SiBr2I adsorbed on Si-terminated hexagonal MoSi2(10-11) | rev-vdW-DF2 (remark: the surface itself rearranges; some starts fell apart, so it may be short-lived) | net adsorbate charge (Bader partitioning of the electron density) -0.32 e | Δφ on adsorption at 1.07 nm² per adsorbate -0.26 eV | highest adsorbate normal-mode frequency (harmonic approximation) 414 cm⁻¹
an SnS-type monolayer of GeSe, at +4% strain along the armchair axis with the other axis held, relaxed from a polar start | DFT-r2SCAN (remark: not checked against measurements) | armchair component of the 2D stress (tension taken as positive) 0.51 N/m | 2D stress σ along the zigzag direction (σ > 0 for tension) 0.59 N/m
diamond cubic Si [Fd-3m], Se on Si's site, charge +2 | DFT-r2SCAN | Se displacement from the ideal lattice site 0.01 angstrom
the reaction CNH* → CN* + H* on Si-terminated tetragonal WSi2(112) | harmonic transition-state theory on r2SCAN+rVV10//rev-vdW-DF2 (remark: the same calculation in rev-vdW-DF2 missed its lab check on barriers; the surface itself rearranges) | base-10 logarithm of the forward reaction rate constant in s⁻¹ at 200 °C 2.8 | base-10 logarithm of the forward reaction rate constant in s⁻¹ at 300 °C 4.9 | base-10 logarithm of the forward reaction rate constant in s⁻¹ at 400 °C 6.3
rhodium (Rh) [Fm-3m, no. 225], shear displacement of 1/2[1-10] across the (111) slip plane | LDA on r2SCAN geometries (remark: not checked against measurements) | unstable stacking energy, atoms relaxed only perpendicular to the fault plane 1097 mJ/m²
bare RuAl(110), N atom (in C6H18N3Sn; bonded to 2 C and Sn; one of 2 alike) of reacted Sn(NMe2)4 (split into C6H18N3Sn (on Al and Ru) and C2H6N (on Al and Ru)), coverage 1.00 per nm² | r2SCAN+rVV10 (remark: other products may be lower) | N–C bond length 1.44 angstrom | N–Sn bond length 2.06 angstrom | Δz above the uppermost heavy atom of the adsorbate-free surface 3.8 angstrom
organosilicate glass (SiCOH) with CH3/Si = 2/3 (Si27C18O45H54 model), one He atom, most favorable site in one cell, center to nearest glass atom 2.76 Å before insertion, shortest contact after insertion 2.78 Å for He–H | r2SCAN on r2SCAN+rVV10 geometries (remark: not checked against measurements; the glass is a bond-switching model) | binding energy of the dissolved species in the host (free gas as zero, negative if bound) 0.00 eV
gas-phase dissociative ionization e⁻ + Ge(OEt)2 → Ge(OEt) + OEt⁺ (rearranged) + 2 e⁻ | B2GP-PLYP-D3(BJ)//ωB97X-D3(BJ) (remark: not checked against measurements) | thermochemical threshold Eth(0 K) 10.27 eV